the aqueous cleavage of the Ga-O bond of [Ga(OH)3-OSi(OH)3]⁻ (a cluster model of a silicate of Ga) by HF with H3O⁺, 3 further explicit waters, etchant at 1 mol/L, its parts already together, a path on which the metal first binds the new group | PBE0-D3(BJ)/SMD//B3LYP-D4 (remark: this method missed its lab check; the metal has fewer neighbors than in many solids, so may react far more easily than its film; the metal may hold too few waters; ωB97M-V's barriers on metals are below measured ones; forms with a further bridge, which can be much lower, were left out) | largest free energy barrier at 25 °C measured from the reactants or any preceding minimum 30.3 kJ mol⁻¹ | log10 k (Eyring, per bond, k in s⁻¹, 25 °C, 1 M preassociated etchant) 7.5
SnSe2 (top)/GaSe (bottom) bilayer with antiparallel orientation and AbbA BaC stacking, sites lettered from the bottom, anions in capitals, strained to a common lattice | optB86b-vdW (remark: not checked against measurements; sensitive to the choice of valence shells) | spacing of the atomic planes bounding the van der Waals gap 3.150 Å
In-Ga-Zn oxide (amorphous, 4:2:3 metal atomic ratio), O atom (bonded to 3 In and 1 Zn; 3.75 Å from the defect) at interstitial H (charge -1; as H on metal; nearest metals In at 1.7 Å, In at 2.1 Å, Zn at 2.9 Å, Ga at 3.0 Å and In at 3.1 Å) | LAK on r²SCAN geometries (remark: such values missed their lab check; a learned potential made the glass; usually not the lowest form at this charge) | ¹⁷O quadrupole coupling C_Q (eQV_zz/h) -3.15 MHz
gas-phase reaction SiMe3Cl + H2O → SiMe3(OH) + HCl | ωB97M-V//PBE0-D3(BJ) | reaction enthalpy change, ΔH_rxn (298 K) 11.2 kJ mol⁻¹ | free energy change ΔG for the reaction at 298 K, 1 bar 9 kJ mol⁻¹ | free energy change ΔG for the reaction at 500 K, 1 bar 8 kJ mol⁻¹ | free energy change ΔG for the reaction at 700 K, 1 bar 6 kJ mol⁻¹
ZnCl2 adsorbed on hydroxylated bixbyite In2O3(111), with 3.4 bridging OH per nm², coverage 0.56 per nm², intact | r²SCAN+rVV10 (remark: a bond of the surface opens) | adsorbate net charge from Bader analysis -0.09 e | ΔE_vac on adsorption 0.88 eV
(2×1)-reconstructed Si(100) surface with one Si–OH and one Si–H per dimer, all Si–OH on the same side of the row, O atom (in a molecule with no bond to the surface; bonded to H and C; donating an H bond to O) of intact adsorbed HCOOH, coverage 0.85 per nm² | PBEsol ΔSCF on r²SCAN+rVV10 geometries (remark: not checked against measurements; at best metastable, as a reacted form is lower; less sure, as electrons probably drifted into a level that the hole pulls down) | O 1s core-level shift (CLS) from the O with H and C as bonded neighbors in an isolated HCOOH molecule -2.48 eV
single Cu adatom at an A-type step on Cu(111) | RPBE (remark: the same calculation in r2SCAN+rVV10 missed its lab check on barriers) | upper-terrace diffusion barrier (hopping) 0.056 eV | hop barrier for an adatom attached at the step's foot, moving along the step 0.292 eV | descent saddle-point energy for the hop mechanism, relative to the upper-edge adsorption site 0.487 eV | Schwoebel barrier for hopping over the step edge (descent saddle less terrace saddle) 0.411 eV | exchange barrier for interlayer transport down the step, measured from the upper-edge site 0.403 eV | excess energy of the exchange-descent transition state over the terrace-diffusion transition state 0.328 eV
cleavage of bromine from surface-bound TaBr3, with TaBr2 and Br both staying adsorbed, on TaSi2(10-12) terminated by silicon | harmonic transition-state theory on r²SCAN+rVV10//rev-vdW-DF2 (remark: the same calculation in rev-vdW-DF2 missed its lab check on barriers) | log10 of the site-normalized backward rate constant in s⁻¹ at unit coverages, 300 °C 8.8
[Cu(C6H4O2)(OH)(H2O)]⁻(aq), square planar, doublet, ligand bound by 2 phenolic O; ligand, in any protonation state: catecholate | ωB97M-V/SMD//B3LYP-D4 with no outer waters | q_IAO(Cu) 1.38 e | intrinsic atomic orbital charge on the catecholate ligand -1.65 e | IAO-derived charge of the aquo ligand 0.08 e | q_IAO(OH ligand) -0.81 e | net atomic charge of the most positive H from IAO population analysis 0.434 e | spin population at the Cu center 0.70
TS(IrCl(CO)3 + H2 → IrH2Cl(CO)3, gas-phase oxidative addition), singlet path | ωB97X-D3(BJ) | breaking H–H bond length 0.93 Å | MBO of the breaking H–H bond 0.59 | incipient Ir–H bond distance 1.76 Å | Mayer bond order of the developing iridium–hydrogen bond 0.36
O interstitial in amorphous In-Ga-Zn-O (In:Ga:Zn = 3:2:1), at a site where it rests at charge 0 as a peroxide ion, with O bonded to Ga at 1.97 Å, Ga at 2.02 Å, Zn at 2.15 Å, and O bonded to In at 2.18 Å, Zn at 2.24 Å | HISS (remark: a learned potential made the glass; not checked against measurements, and a related check on crystals missed; one site in one model) | (0/2-) charge transition level below the CBM 1.25 eV | (0/2-) charge transition level above the VBM 2.11 eV
InGaZnO4 (P2/m), S on O's site, with its cations ordered, on the O site with 2 Ga + 2 Zn neighbours at a mean 2.03 Å, net spin 1 μB at charge +1 and 0 μB at charge 0, in a metastable form at charge 0 | HISS (remark: one charge is never the lowest (negative U)) | mass-weighted lattice relaxation ΔQ between the +1 and 0 charge states 2.70 amu^½ Å | largest single-atom relaxation between charge states +1 and 0 0.21 Å